First-principles data

Compound & Symmetry & Case & Functional & Result \\
\hline
Ta4SnC2As & P-6m2 & neutral C vacancy, 32-atom cell & optB88-vdW & mean density of states in a window of roughly ±0.4 eV centred on E$_{F}$ 0.395 states/eV per atom \\
beta-P$_{2}$W & - & antimony-on-tungsten substitution ($\mathrm{Sb_{W}}$), 1/12 substitution & DFT-r2SCAN & mean density of states in a window of roughly ±0.4 eV centred on E$_{F}$ 0.235 states/eV per atom \\
Cu$_{4}$Si$_{3}$Sr$_{2}$Zn & C222 & - & DFT-PBEsol & mean density of states in a window of roughly ±0.4 eV centred on E$_{F}$ 0.402 states/eV per atom \\
Co$_{7}$Nb & Fm$\bar{3}$m & tantalum-on-niobium substitution ($\mathrm{Ta_{Nb}}$), 1/4 substitution & DFT (LDA) & mean density of states in a window of roughly ±0.4 eV centred on E$_{F}$ 1.403 states/eV per atom; spin polarisation near the Fermi level -30.30 %; cell spin magnetic moment 31.24 Bohr magnetons; maximum site-projected spin moment 1.555 Bohr magnetons \\